DFT results

Crystal & Space group & System & Functional & Remark & Result \\
\hline
PtSSe/PtS$_{2}$ van der Waals bilayer midway between AbC AbC and AbC BcA stacking, upper PtSSe layer with S facing PtS$_{2}$, Se facing vacuum and Pt in between & - & site order bottom to top, uppercase = anion, coherently strained layers & r2SCAN+rVV10 & not checked against measurements & energy relative to AbC AbC stacking 41.27 meV per unit cell; interlayer spacing between the facing atomic planes 3.050 Å; electrostatic potential step (vacuum above minus below) 710.6 mV \\
the reaction Co(CH2CHCH2)(CO)3* → Co(CO)3* + CH2CHCH2* on Co/Si-terminated CoSi(100) precovered with 2.6 N(CH3)2 per nm² & - & 1.56 nm² cell & harmonic transition-state theory on r2SCAN+rVV10//rev-vdW-DF2 & the same calculation in rev-vdW-DF2 missed its lab check on clean surfaces' barriers; the path may rise further; only an estimate, as no saddle converged; the slab's lower magnetic state isn't used; may be too fast, as any rise to the separated fragments isn't counted; further bonds break past the saddle & log10 of the reaction probability per collision from the gas (300 °C, if the layer doesn't block it) 0.0 \\
alpha-Al2O3 & R-3c & Mg on Al's site next to interstitial H, net spin 0 μB at charge 0 and 1 μB at charge -1, in a metastable form at charge 0 & HSE06 & one charge is never the lowest (negative U); one vibration describes it poorly; from an extrapolated curve; such barriers missed their lab check, and real ones can be far lower & classical capture barrier from the configuration-coordinate curves (electron capture at charge 0) 0.66 eV; Marcus capture barrier (electron capture at charge 0) 0.38 eV \\
amorphous Ga-Zn oxide (Ga:Zn = 2:1) & - & O atom (bonded to 1 Ga and 3 Zn at 1.87 to 2.10 Å), defect-free, quenched sample 3 & HSE06 on r2SCAN geometries & such values missed their lab check; a learned potential made the glass & quadrupole coupling C_Q of ¹⁷O -3.91 MHz \\
S on O's site near the interface of amorphous HfO2 on monolayer WS2 & - & 3.0 Å into the amorphous HfO2 from interface 1, at a site bonded to 3 Hf & HSE06+D3(BJ) & one site in one model; includes a wider rearrangement of the stack; not converged with the cell's size; this method missed its lab check; includes rebonding & mass-weighted displacement ΔQ between the charge states (+4/0) 25.3 amu^½ Å \\
Ru(10$\bar{1}$0) with a terrace F density of 4.4 per nm² & - & etch step *RuO + *F → RuOF(g) (the Ru is an adatom, and takes F from the terrace), cell area 0.92 nm² & r2SCAN+rVV10 & its electronic state is in doubt; r2SCAN+rVV10's magnetism here may be an artefact; the saddle may be that of another motion & Ru-F distance at the transition state (a bond that the reaction forms) 3.87 Å; Ru-F distance at the transition state (a bond that the reaction breaks, shorter of two) 1.91 Å; Ru-F distance at the transition state (a bond that the reaction breaks, longer of two) 2.82 Å; lower bound on the transition state's imaginary frequency 78 cm-1 \\
a-In-Zn-O (cation ratio In:Zn = 2:1) & - & O atom (neighbours Zn at 1.91 Å (which has 4 O), Zn at 1.94 Å (4 O), In at 2.13 Å (6 O)), 1 eV broadening applied, energies calibrated with the experimental ZnO peak, for defect-free quenched realization 3 after reorganising to a lower-energy structure & r2SCAN with a full core hole & not checked against measurements; a learned potential made the glass & peak cross-section of the O K-edge absorption (1st of 2 peaks) 1.01 Mb; peak cross-section of the O K-edge absorption (2nd of 2 peaks) 0.66 Mb \\
P-4m2 phase of GaAlAs$_{2}$ with silicon substituted for 3.12% of its arsenic atoms (6.8×10²⁰ dopants per cm³) & - & ordered alloy supercell, periodic charge-neutral doping, pristine r2SCAN lattice constants, SOC not included & LAK on r2SCAN geometries & not checked against measurements & number of free holes per dopant 1 \\
clean GaAs(110) & - & surface As atom (bonded to 3 Ga, and to Ru of the adsorbate; 0.1 Å below the adsorbate-free surface's top heavy atom) beside intact adsorbed RuO4, surface concentration Γ = 0.74 nm⁻² & r2SCAN+rVV10 & partly dissociated, with a bond stretched by over 18%; a bond of the surface opens & shortest bond length As-Ga 2.48 Å; longest bond length As-Ga 2.53 Å; bond length As-Ru (to the adsorbate) 2.60 Å \\
hexagonal La$_{2}$O$_{3}$ with a bare (0001) surface & - & F atom (bonded to 3 La of the surface) of reacted HF (split into F (on La) and H (on O)), surface concentration Γ = 0.83 nm⁻² & PBEsol ΔSCF on r2SCAN+rVV10 geometries & its lab check passed, but had no case like this; other products may be lower; a little less sure, as it converged slowly & core-level F 1s binding energy (from the vacuum level of the adsorbate-free surface, calibrated to one measured line) 688.06 eV \\
Ni(CH2CHCH2)Cp adsorbed on Al-terminated NiAl(100) & - & - & RPBE//rev-vdW-DF2 & the same calculation in rev-vdW-DF2 missed its lab check & formation energy (against Ni(CH2CHCH2)Cp(g)) -1.91 eV; formation energy (against Ni(s), CH4(g) and H2(g)) 8.72 eV \\
CH$_{3}$N* dissociation to CH$_{2}$N* and H* on NiSi(010) with mixed Ni/Si termination (indexed with b < a < c) & - & - & harmonic transition-state theory on RPBE//rev-vdW-DF2 & the barrier may be too low, as DFT didn't follow the whole path & log10 of the forward rate constant in s⁻¹ (200 °C) -0.7; log10 of the forward rate constant in s⁻¹ (300 °C) 1.6; log10 of the forward rate constant in s⁻¹ (400 °C) 3.2; log10 of the backward rate constant in s⁻¹ (300 °C, per site at unit coverages) 6.6 \\
a Ga vacancy near the interface of SiO2 on the polar faces of Al0.25Ga0.75N & - & 0.8 Å into the Al0.25Ga0.75N from interface 1, the metal face, (0001), of Al0.25Ga0.75N against SiO2, at a site bonded to 3 N + 1 O & HSE06 & one site in one model; includes a wider rearrangement of the stack; not converged with the cell's size; this method missed its lab check & effective correlation energy U (charge 0) -0.12 eV; effective correlation energy U (charge -1) 0.05 eV; effective correlation energy U (charge -2) 0.54 eV \\
HfSe$_{2}$ & P$\bar{3}$m1 & (0001) cleavage, 1T, cut between planes spaced 3.10 Å apart, Se on both fracture faces & r2SCAN+rVV10 & - & traction (at a rigid opening of 0.15 Å) 0.74 GPa; traction (at a rigid opening of 0.3 Å) 1.17 GPa; traction (at a rigid opening of 0.45 Å) 1.38 GPa; traction (at a rigid opening of 0.6 Å) 1.46 GPa; traction (at a rigid opening of 0.64 Å) 1.46 GPa; traction (at a rigid opening of 0.8 Å) 1.42 GPa \\
AlN & - & zirconium substituting for aluminum (Zr$_{Al}$), charge 0, spin 1/2, about Cs symmetry, nucleus: Al with 4 N at 1.85 to 1.90 Å, 3.2 Å from the atom with the most spin, mean of 2 alike & DD-PBE0 on HSE06 geometries & the isotropic part lacks core polarization & isotropic ²⁷Al hyperfine coupling a 17.9 MHz; axial ²⁷Al hyperfine coupling b (A∥ = a + 2b) 1.30 MHz \\
α-cristobalite SiO$_{2}$(101) slab bearing 4.9 single silanols (≡Si-OH) per square nanometer of surface & - & band of the Si-O stretch of OH bonded to Si (mixed with the bend of OH bonded to Hf and Si; bend of OH bonded to Si; the higher in wavenumber of 2 such; one mode per cell) at the reacting site after the step Hf-O-H* + SiH3(NiPr2) → Hf-O-SiH3* + HNiPr2 (earlier: HfCl4 binds at O-H and loses Cl as HCl, then H2O replaces the grafted group's Cl with OH, releasing HCl (three times)), simulation cell of 1.6 nm² & r2SCAN+rVV10 & such values missed their lab check in r2SCAN+rVV10; the product may have lower forms & harmonic wavenumber 993 cm-1 \\
bare, unpassivated (001) surface of the monoclinic polymorph of ZrO$_{2}$ & - & surface Zr atom (bonded to 6 O, and to O of the adsorbate; 1.1 Å below the adsorbate-free surface's top heavy atom) beside reacted MeOH (split into CH3O (on Zr) and H (on O)), surface concentration Γ = 0.93 nm⁻² & HSE06 ΔSCF on r2SCAN+rVV10 geometries & its lab check passed, but had no case like this; the surface is metastable, as it has a lower form; other products may be lower; less sure for a transition metal in a compound & core-level Zr 3d5/2 binding-energy shift (relative to the substrate's own line) 0.35 eV \\
reaction 2 Co(iPr-amd)2(g) + SiCl4(g) → Co2Si(s) + 4 CH3CH(CH3)NC(CH3)NC(CH3)CH3(g) + 4 HCl(g) & - & iPr-amd: N,N'-diisopropylacetamidinate & RPBE//rev-vdW-DF2 & this method missed its lab check, putting depositions too far uphill & electronic reaction energy 1.92 eV; reaction free energy with each gas at 1 bar (200 °C) -2.84 eV; reaction free energy with each gas at 1 bar (300 °C) -3.70 eV; reaction free energy with each gas at 1 bar (400 °C) -4.56 eV \\
gas-phase reaction Ga(CH$_{3}$)I$_{2}$ + HI → GaI$_{3}$ + CH$_{4}$ & - & - & ωB97M-V//ωB97X-D3(BJ) & - & Eckart tunneling factor at the highest transition state (100 °C) 2.4; Eckart tunneling factor at the highest transition state (200 °C) 1.7; Eckart tunneling factor at the highest transition state (300 °C) 1.4; Eckart tunneling factor at the highest transition state (400 °C) 1.3 \\
interstitial O near the interface of amorphous HfO2 on amorphous InGaZnO4 & - & 0.0 Å into the amorphous HfO2 from interface 1, bonded to 2 O at charge +2, bonded to 1 Ga + 1 Hf + 1 Zn at charge -2 & HISS & one site in one model; one charge is only metastable; includes a wider rearrangement of the stack; the defect moves or rebonds away from this site; the same calculation in HSE06 missed its lab check & transition level above valence band of amorphous InGaZnO4 (0/-1) 3.83 eV \\
monoclinic HfO2(001) on amorphous SiO2 & - & O atom (bonded to 3 Si at 1.79 to 1.84 Å; 3.9 Å from the defect's centre; 4.8 Å into the amorphous SiO2 from the other interface) at an O vacancy (charge +2; 6.2 Å into the amorphous SiO2 from the interface) in a stack & PBEsol ΔSCF on HSE06 geometries & atoms' shifts narrowly missed their lab check; one small model of the interface; includes a wider rearrangement of the stack; not converged with the cell's size; includes this model's interface dipole & core-level O 1s binding-energy shift (relative to the mean line inside the monoclinic HfO2 without the defect) 4.11 eV; initial-state part of the O 1s shift (relative to the mean line inside the monoclinic HfO2 without the defect) 2.96 eV; final-state (screening) part of the O 1s shift (relative to the mean line inside the monoclinic HfO2 without the defect) 1.15 eV \\
Ta$_{2}$C & P$\bar{3}$m1 & cadmium substituting for tantalum (Cd$_{Ta}$), element-rich limits at μ$_{i}$ = μ$_{i}$(pure element) or where a vacancy formation energy reaches zero, other compounds neglected & PBEsol on r2SCAN geometries & not checked against measurements & solution energy (Ta-rich, Cd from bulk Cd) 3.75 eV; solution energy (C-rich, Cd from bulk Cd) 2.75 eV \\
a-In-Ga-O (cation ratio In:Ga = 1:1) & - & O atom (bonded to 1 In and 3 Ga at 1.91 to 2.45 Å), melt-quench model no. 7, without defects & HSE06 on r2SCAN geometries & such values missed their lab check; a learned potential made the glass & quadrupole coupling C_Q of ¹⁷O -3.55 MHz \\
substitutional H impurity at a lattice site 2.5 Å beneath the (110) surface of Cu & - & H against the vacancy wall, formation of the vacancy counted & rev-vdW-DF2 & this method missed its lab check on pure metals & substitution energy (H taken from gaseous ½ H2, Cu returned to solid Cu) 1.21 eV; segregation energy (from the like site 3.7 Å deep, negative if this site is favored) -0.11 eV \\
a-In-Ga-O (cation ratio In:Ga = 1:5) & - & O atom (neighbours Ga at 1.84 Å (which has 4 O), Ga at 1.96 Å (5 O), In at 2.12 Å (5 O)), melt-quench model no. 7, without defects & HSE06 ΔSCF on r2SCAN geometries & not checked against measurements; a learned potential made the glass & core-level O 1s binding-energy shift (relative to its element's mean in the defect-free film) -0.25 eV \\
Cl/W(110) at a coverage of 7.1 atoms/nm² & - & recoil ejection of WCl2 from the surface, outward normal recoil on the WCl$_{2}$ moiety as a whole, bridging ligands shared with neighbours included, surface coordination 10 W-W/4 Cl-W, W 1.93 Å down from the highest atom, 0.85 nm² surface cell, 0 K, 11.87 eV, one trajectory & r2SCAN molecular dynamics & - & magnetic moment within the WCl2's atomic spheres (at 17.2 fs) 0.00 μB; magnetic moment within the WCl2's atomic spheres (at 36.1 fs) 0.00 μB; magnetic moment within the WCl2's atomic spheres (at 60.17 fs) 1.71 μB; magnetic moment within the WCl2's atomic spheres (at 84.88 fs) 1.96 μB; magnetic moment within the WCl2's atomic spheres (at 114.19 fs) 2.59 μB; magnetic moment within the WCl2's atomic spheres (at 154.38 fs) 2.76 μB \\
wurtzite GaN & P63mc & B on Ga's site next to interstitial N, charge +3, Cs symmetry, local vibrational mode: the 6th highest of 13 & r2SCAN & may lie within the host's longitudinal optical band & share of the mode's kinetic energy (on the defect's N) 0.54; share of the mode's kinetic energy (on an N 1.45 Å from the defect's B) 0.17; share of the mode's kinetic energy (on an N 1.46 Å from the defect's B) 0.09; share of the mode's kinetic energy (on an N 1.32 Å from the defect's N, the higher in share of 2 such) 0.05; share of the mode's kinetic energy (on an N 1.32 Å from the defect's N, the lower in share of 2 such) 0.05; share of the mode's kinetic energy (on the defect's B) 0.02 \\
elementary step HI_ad → H_ad + I_ad on the Mo(110) surface in the presence of 2.9 coadsorbed (CH$_{3}$)$_{3}$CN per nm² & - & A = 1.75 nm² & optB88-vdW//rev-vdW-DF2 & not checked against measurements & reaction energy (each species adsorbed separately) -2.60 eV \\
perovskite CaTiO$_{3}$:Sr,Hf (2 Sr_Ca + 2 Hf_Ti per 8 f.u.) & - & unstressed Cc phase, one quasi-random configuration, a ≤ b ≤ c in the pseudocubic frame & PBEsol on r2SCAN+rVV10 geometries & not checked against measurements & mean Born effective charge of O along a -2.94 e; mean Born effective charge of O along b -2.94 e; mean Born effective charge of O along c -2.74 e \\
Nb & Im$\bar{3}$m & interstitial-interstitial H–N complex, 108-site supercell, H–N distance 2.17 Å, 3 shared host neighbors, H coordinated by 4 Nb and N by 6 Nb & RPBE on rescaled r2SCAN geometries & not checked against measurements; the interaction reaches far, so further shells and periodic images may matter & binding energy (positive if they attract) -0.420 eV \\
a-In-Zn-O (cation ratio In:Zn = 1:2) & - & O atom (bonded to 2 In and 2 Zn; 3.20 Å from the defect) at interstitial H (charge -1; as a hydroxyl; nearest metals Zn at 2.4 Å, In at 2.5 Å, Zn at 2.6 Å, In at 2.7 Å and Zn at 2.7 Å) & r2SCAN & not checked against measurements; a learned potential made the glass; it may ionize in a larger cell; metals trap two of the electrons, and in HSE06 such forms are almost never as stable as charge +1; without the cell's charged background, about 0.2 eV higher per unit of positive charge; with the core hole its sign may differ & initial-state O 1s binding-energy shift (relative to its element's mean in the defect-free film) 0.26 eV; initial-state O 1s binding-energy shift (relative to the same atom without the defect) -0.17 eV \\
4H-SiC substrate with its polar faces covered by nitrided SiO$_{2}$ & - & Si atom (bonded to 4 O at 1.60 to 1.75 Å; 2.5 Å from the defect's centre; 4.6 Å into the amorphous SiO2 from the interface at the Si face (0001) of 4H-SiC) at an O vacancy (charge +2; 5.4 Å into the amorphous SiO2 from the interface at the C face (000-1) of 4H-SiC) in a stack & HSE06 ΔSCF & atoms' shifts narrowly missed their lab check; one small model of the interface; not converged with the cell's size; the frozen core made Si's shifts 12% too large in test molecules & core-level Si 2p binding-energy shift (relative to the same atom without the defect) 1.32 eV \\